First-principles data

When the {100}-microfaceted close-packed step (A step) on the (111) surface of Ir (iridium) [Fm3̄m] (average over 9-fold coordinated Ir atoms (neighbors within 3.25 Å) on the stepped (223) surface with 11.0 Å wide terraces and unreconstructed single-layer steps) is calculated with PBEsol, the outward displacement from the bulk site (normal to the vicinal surface) is -0.07 Å, the mean change in its bond lengths from the bulk is -0.9 % and the centre of its occupied d states (relative to the Fermi level) is -3.20 eV.
When a step running parallel to [011] on Al-terminated (100) terraces of NiAl (nickel monoaluminide) [Pm3̄m] (unreconstructed, one layer high, from the vicinal (5 -1 1) surface with terraces 10.1 Å wide, second lowest-energy edge termination in PBEsol at midway chemical potentials, whose least coordinated atom is Al with 6 neighbours, stoichiometric, for the Al atom with 13 neighbours within 2.98 Å) is calculated with PBEsol, the outward displacement from the bulk site (normal to the vicinal surface) is -0.06 Å and the mean change in its bond lengths from the bulk is -0.8 %.
When the [112̄]-oriented open step edge on the (111) face of Cu (copper) [Fm3̄m] (9-fold coordinated Cu atom (neighbors within 3.03 Å) on the stepped (132) surface with 5.0 Å wide terraces and unreconstructed single-layer steps) is calculated with PBEsol, the outward displacement from the bulk site (normal to the vicinal surface) is -0.01 Å, the mean change in its bond lengths from the bulk is -0.7 % and the centre of its occupied d states (relative to the Fermi level) is -2.58 eV.
When the step along [-12-10] (that of faces tilted towards (0001)) on the (10-11) surface of Ru [P63/mmc] (unreconstructed, terrace ending in a close pair of planes, one layer high, from the vicinal (30-34) surface with terraces 15.6 Å wide, lowest-energy edge termination in PBEsol, whose least coordinated atom is Ru with 7 neighbours, mean over the Ru atoms with 9 neighbours within 3.15 Å) is calculated with PBEsol, the outward displacement from the bulk site (normal to the vicinal surface) is -0.04 Å, the mean change in its bond lengths from the bulk is -0.9 % and the centre of its occupied d states (relative to the Fermi level) is -2.73 eV.
When the {100}-microfaceted close-packed step (A step) on the (111) surface of CoSi₂ (cobalt disilicide) (fluorite structure, unreconstructed, terrace ending in a whole Si-Co-Si layer, one layer high, from the vicinal (112) surface with terraces 8.7 Å wide, second lowest-energy edge termination in PBEsol at midway chemical potentials, whose least coordinated atom is Si with 5 neighbours, stoichiometric, for the Co atom with 5 neighbours within 2.76 Å) is calculated with PBEsol, the outward displacement from the bulk site (normal to the vicinal surface) is -0.01 Å, the mean change in its bond lengths from the bulk is -1.5 % and the centre of its occupied d states (relative to the Fermi level) is -1.78 eV.
When the step along [010] on the Al-ended (100) surface of RuAl [Pm-3m] (unreconstructed, one layer high, from the vicinal (401) surface with terraces 11.9 Å wide, lowest-energy edge termination in PBEsol at midway chemical potentials, whose least coordinated atom is Al with 6 neighbours, with 0.5 more Al atoms per period than the crystal and its terraces would have, for the Al atom with 12 neighbours within 3.09 Å) is calculated with PBEsol, the outward displacement from the bulk site (normal to the vicinal surface) is -0.06 Å and the mean change in its bond lengths from the bulk is -1.1 %.
We ran PBEsol on the step running along the [001] direction on the (110) facet of WSi₂ (tungsten disilicide) (C11b structure, unreconstructed, one layer high, from the vicinal (310) surface with terraces 4.5 Å wide, mean over the Si atoms with 6 neighbours within 3.13 Å) and found that its outward displacement from the bulk site (normal to the vicinal surface) is -0.02 Å and its mean change in its bond lengths from the bulk is -0.3 %.
We ran r²SCAN on the (110) facet of Mo (molybdenum) [Im3̄m] (surface relaxed with 1×1 periodicity, 15.6 Å slab terminated at a 2.23 Å interplanar gap, Mo lying 2.13 Å inward of the highest surface atom) and found that its outward displacement from the bulk site is 0.02 Å, its lateral displacement from the bulk site is 0.00 Å, its Bader charge is 0.05 e and its shortest Mo-Mo distance is 2.646 Å.
When the step running along the [010] direction on the (100) facet of Rh (rhodium) [Fm3̄m] (11-fold coordinated Rh atom (neighbors within 3.20 Å) on the stepped (401) surface with 7.5 Å wide terraces and unreconstructed single-layer steps) is calculated with PBEsol, the outward displacement from the bulk site (normal to the vicinal surface) is 0.03 Å, the mean change in its bond lengths from the bulk is -0.8 % and the centre of its occupied d states (relative to the Fermi level) is -3.00 eV.
When the step running along the [001] direction on the (110) facet of MoSi₂ (molybdenum disilicide) (C11b structure, unreconstructed, one layer high, from the vicinal (320) surface with terraces 11.3 Å wide, for the Mo atom with 6 neighbours within 3.13 Å) is calculated with PBEsol, the outward displacement from the bulk site (normal to the vicinal surface) is -0.13 Å, the mean change in its bond lengths from the bulk is -3.4 % and the centre of its occupied d states (relative to the Fermi level) is -2.15 eV.
We ran PBEsol on the A step (close-packed, with a square microfacet) on the (111) surface of NiSi2 (fluorite structure, unreconstructed, terrace ending in a whole Si-Ni-Si layer, one layer high, from the vicinal (335) surface with terraces 12.1 Å wide, third lowest-energy edge termination in PBEsol at midway chemical potentials, whose least coordinated atom is Ni with 4 neighbours, with 1 fewer Si atom per period than the crystal and its terraces would have, mean over the Si atoms with 9 neighbours within 2.80 Å) and found that its outward displacement from the bulk site (normal to the vicinal surface) is -0.01 Å and its mean change in its bond lengths from the bulk is -0.8 %.
When the (111) facet of ZnS (zinc sulfide) [F4̄3m] (Zn termination, outermost surface Zn site, 18.7 Å slab with S-terminated back face, cleaved at a 2.34 Å interplanar gap, geometry optimized with 1×1 periodicity) is calculated with r²SCAN (remark: may depend on the slab's thickness), the outward displacement from the bulk site is -0.08 Å, the lateral displacement from the bulk site is 0.00 Å, the Bader charge is 0.77 e and the shortest Zn-S distance is 2.277 Å.